One H2 molecule in organosilicate glass (SiCOH) with CH2 as a quarter of its bridges (modelled as Si32C16O48H32) (at one cell's bottleneck, in a ring of 8 Si, 2 C and 6 O atoms, centred 2.17 Å from the nearest atom of the undisturbed glass, closest contact H to H 2.06 Å) was studied in PBE0-D3(BJ) on r2SCAN+rVV10 geometries (remark: not checked against measurements; the glass is a bond-switching model), where its activation energy for permeation, from the gas phase to the top of the easiest path through the glass equals 0.29 eV and its diffusion activation energy ED (maximum along the most favourable pathway through the glass, measured from the most stable site) equals 0.45 eV. Mg substituting for Al at the Σ5 (310)[001] symmetric tilt grain boundary in θ-CuAl2 (2.2 solute atoms per nm²) was studied in r2SCAN + Landauer transport (remark: this method missed its lab check on pure metals' clean boundaries; may include another fault beside the boundary; may not be converged), where its ΔγGB (specific resistance change from the clean GB) equals 0.091 fΩ m², its AR equals 0.593 fΩ m², its mean electron reflection probability equals 35.4 % and its Landauer conductance per unit cross-sectional area equals 0.5969 ×10¹⁵ S/m². Within HSE06-D3(BJ)//r2SCAN+rVV10 with a ωB97M-V cluster correction, the reaction Sn-O-H* + Ti(OMe)4 → Sn-O-Ti(OMe)3* + MeOH (next cycle's ligand exchange; following O-H* + SnCl4 → O-SnCl3* + HCl and then O-SnCl3* + H2O → O-SnCl2(OH)* + HCl and then O-SnCl2(OH)* + H2O → O-SnCl(OH)2* + HCl and then O-SnCl(OH)2* + H2O → O-Sn(OH)3* + HCl; the grafted Sn is bonded to one O and one OH of the surface) on α-cristobalite SiO2(101) with 4.9 single silanols per nm² (1.63 nm² cell) (remark: not checked against measurements; other bonds change too; the starting surface has a lower form) is found to have a ΔE from infinitely separated reactants to infinitely separated products of -0.49 eV, a reaction energy from isolated reactants to adsorbed products (before desorption) of -1.54 eV and a gaseous product desorption energy of 1.05 eV. A Ga atom (neighbours O at 1.88, 1.92, 1.98, 2.03 and 2.04 Å; nearest metal Zn at 3.06 Å; 5.62 Å from the defect) at an O vacancy with one H 2.5 Å away (charge 0; as H on metal; the missing O was bonded to 2 In and 2 Zn; the metals nearest to the vacant site are In at 2.3 Å, Zn at 2.4 Å, Zn at 2.4 Å, In at 2.8 Å and Zn at 2.9 Å) in glassy InGaZnO4 was studied in HSE06 on r2SCAN geometries (remark: not checked against measurements; a learned potential made the glass; it may ionize in a larger cell; this method's Ga and In couplings were 30 to 70% too small in two measured radicals; the isotropic part lacks core polarization; this form is never the stable one in HSE06), where its Ga-69 isotropic HFCC equals 166 MHz, its smallest-magnitude principal component of the ⁶⁹Ga HFC tensor equals 162 MHz, its intermediate-magnitude principal component of the gallium-69 hyperfine interaction equals 163 MHz and its largest-magnitude principal value of the ⁶⁹Ga hyperfine tensor equals 172 MHz. Within GGA-PBEsol, the band of the symmetric Ru-Si stretch of Si bonded to two C and three Ru (mixed with the motion of the slab's own bonds; one mode per cell) at the reacting site after the step SiMe3* → SiMe2* + Me* (earlier: SiMe3(NMe2) dissociates at its bond to NMe2) on clean Ru(0001) surface (lateral cell size 1.0 nm²) (remark: such values missed their lab check in r2SCAN+rVV10; the product may have lower forms) is found to have a band position (harmonic approximation) of 332 cm^-1. Within GGA-PBEsol, the 180° polarization domain wall on the (010) plane of orthorhombic HfO2 (space group No. 29, Pca2_1) (no reversal of the tetragonal pattern, no shift of the polar layers, a strained +3% and b strained 0% in the plane normal to the polar axis) (remark: not checked against measurements; the functionals may have ended in unlike forms of the wall) is found to have a domain wall energy density of 298.7 mJ/m². Within ωB97M-V/C-PCM//B3LYP-D4, the aqueous cleavage of the Si-O bond of Si(OH)3-OB(OH)3⁻ (a cluster model of borosilicate glass) by HF with H3PO4 (associative reaction path, 1 M etchant as a preformed complex, 3 added explicit waters) (remark: this method missed its lab check) is found to have a ΔG of the reactant complex vs. separated reactants (25 °C) of -40.7 kJ/mol, a relative Gibbs energy of TS1 (Si-F formation, 25 °C, separated reactants taken as zero) of 17.1 kJ/mol, a free energy of intermediate 1 (adduct) at 25 °C with respect to the separated reactants of -6.6 kJ/mol, a ΔG(IM2) relative to isolated reactants (adduct, T = 25 °C) of -11.3 kJ/mol, a relative Gibbs energy of TS3 (Si-O scission, 25 °C, separated reactants = 0) of -7.8 kJ/mol and a relative Gibbs energy of the post-reaction complex (25 °C, separated reactants as zero) of -30.0 kJ/mol. Within r²SCAN, H trapped at a vacancy in Ta (P42/mnm, tetragonal) (lowest-energy Ta site) (remark: not checked against measurements) is found to have a log₁₀(N_vac/N_host) for a trapped H fraction of 0.5 at T = 100 °C of -4.5, a log₁₀(N_vac/N_host) for a trapped H fraction of 0.5 at T = 400 °C of -2.7 and a log₁₀(N_vac/N_host) for a trapped H fraction of 0.5 at T = 800 °C of -1.9. the gas-phase proton-transfer reaction Ga(CH3O)2F + CH3OH → Ga(CH3O)3 + HF was studied in PW6B95-D3(BJ)//ωB97X-D3(BJ), where its H(products) − H(reactants) at 298 K equals 31.2 kJ/mol. An ordered monolayer of the phosphonic acid C7H9O3P (R-PO(OH)2 → RPO3H* + ½ H2, R = benzyl) on bare RuAl(110) surface (grafting density 3.99 molecules/nm², 2 per simulation cell) was studied in optB88-vdW on rev-vdW-DF2 geometries (remark: not checked against measurements; r2SCAN+rVV10's magnetism here may be an artefact; noisy by about 0.05 eV), where its work function Φ of the uncoated substrate equals 4.92 eV. A defect pair of a H interstitial and an O vacancy defect in ZrHfO4 (Pc, monoclinic) (on the O sublattice with 1 Hf and 2 Zr neighbours, average bond length 2.11 Å, total magnetization 0 μB for q = +1 and 1 μB for q = 0) was studied in HSE06 (remark: one charge is never the lowest (negative U); such values missed their lab check), where its lattice relaxation energy in charge state +1, starting from the relaxed structure of charge state 0 equals 0.94 eV, its Huang–Rhys S of the final charge state +1 after a vertical transition at the geometry of charge state 0 equals 22, its effective phonon energy at charge +1, +1/0 configuration coordinate equals 35 meV and its effective phonon energy at charge 0, +1/0 configuration coordinate equals 31 meV. A Hf atom (bonded to 3 N and 5 C, and to Ge of the surface) of intact adsorbed HfCp(NMe2)3 on clean Ge(100)-p(2×2) with buckled dimers (surface coverage 0.78 nm⁻²) was studied in HSE06 ΔSCF on r2SCAN+rVV10 geometries (remark: not checked against measurements; partly dissociated, with a bond stretched by over 18%; less sure, as electrons probably drifted into a level that the hole pulls down; less sure for a transition metal in a compound), where its Hf 4f7/2 binding energy shift with respect to Hf coordinated by 3 N and 5 C in gas-phase CpHf(NMe2)3 equals 0.84 eV. A C interstitial in Al7BN8 (Cm, monoclinic) (atomically ordered alloy) was studied in r2SCAN with HSE06 band edges (remark: a lower state may be missing; such peaks were too low in GaN), where its PL band maximum ħω_max for radiative capture of a CBM electron in charge state +2 equals 1.69 eV. Be on Al's site next to a vacancy of Al in wurtzite AlN (P63mc) (in its lowest form at each charge) was studied in DD-r2SCAN (remark: the spin is unsure; the pair may not be bound; not checked against measurements), where its defect relaxation volume in charge state -2 at EF = E_VBM equals 1.3 Å³, its relaxation volume at charge -2, Fermi level at the bottom of the conduction band equals -12.8 Å³, its sensitivity of the defect formation energy to biaxial tensile strain in the (001) plane, charge state -2, electron chemical potential at the VBM equals -244 meV/%, its rate of change of the formation energy with uniaxial-stress tensile strain along [100], q = -2, Fermi energy at the valence band edge, lowest value over orientations equals -105 meV/% and its max. dE_f/dε over orientations (uniaxial stress ∥ [100], tensile ε > 0, q = -2, EF = E_VBM) equals -78 meV/%. Within r²SCAN, an O atom (bonded to 3 In and 1 Ga; 3.62 Å from the defect) at an O vacancy with one H 2.1 Å away (charge -1; as H on metal; the missing O was bonded to 2 In and 1 Ga; the metals nearest to the vacant site are Ga at 1.5 Å, In at 1.7 Å, In at 2.3 Å, Ga at 3.8 Å and In at 3.9 Å) in amorphous InGaZnO_x (In/Ga/Zn molar ratio 2/1/1) (remark: not checked against measurements; a learned potential made the glass; metals trap two of the electrons, and in HSE06 such forms are almost never as stable as charge +1; without the cell's charged background, about 0.2 eV higher per unit of positive charge; with the core hole its sign may differ) is found to have an initial-state O 1s core-level binding energy shift relative to the O average in the defect-free film of -0.41 eV and an initial-state ΔBE(O 1s) vs. the same atom without the defect of -0.05 eV. Mg on C's site next to S on C's site in C (Fd-3m) (charge +1, spin 1/2, about C3v symmetry, nucleus: C with 3 C at 1.47 to 1.59 Å and 1 Mg at 1.82 Å, with the most spin, mean of 3 alike) was studied in DD-PBE0 on HSE06 geometries, where its isotropic ¹³C hyperfine coupling constant equals 34.0 MHz, its axial component b of the carbon-13 hyperfine tensor (A∥ = a + 2b) equals 21.9 MHz and its site spin magnetisation (Voronoi-cell integration) equals 0.177 electrons.